| Formula | System | Theory | Remark | Result |
|---|---|---|---|---|
| bare amorphous HfO2 | HfCl4 adsorbed on a full inhibitor layer of aniline (bound by aniline → C6H6N* + H*; 1.7 per nm²), less one molecule per cell,, 1.19 nm² cell | transition-state theory on ωB97M-V//r2SCAN+rVV10 | not checked against measurements; one patch of a glass that a learned potential made; the reference layer relaxed to a lower form; with estimated vibrations | Arrhenius E_des for intact molecular desorption at 250 °C 3.31 eV; decadic logarithm of the molecular desorption rate constant in s⁻¹ at 150 °C -22.3; decadic logarithm of the molecular desorption rate constant in s⁻¹ at 250 °C -14.8; decadic logarithm of the molecular desorption rate constant in s⁻¹ at 350 °C -9.7 |
| Ru (0001), bare | tris(acetylacetonato)ruthenium adsorbed on a full inhibitor layer of bis(dimethylamino)dimethylsilane (bound by SiMe2(NMe2)2 → SiC6H17N2* + ½ H2; 1.9 per nm²), less one molecule per cell,, in-plane cell area 1.57 nm² | transition-state theory on r2SCAN+rVV10 | not checked against measurements; it binds more strongly between the inhibitors; rates may be too high at low temperature; with estimated vibrations | Arrhenius E_des for intact molecular desorption at 250 °C 1.22 eV; log10(A_des / s⁻¹) for molecular desorption at 250 °C 19.6; decadic logarithm of the molecular desorption rate constant in s⁻¹ at 150 °C 5.0; decadic logarithm of the molecular desorption rate constant in s⁻¹ at 250 °C 7.8; decadic logarithm of the molecular desorption rate constant in s⁻¹ at 350 °C 9.7 |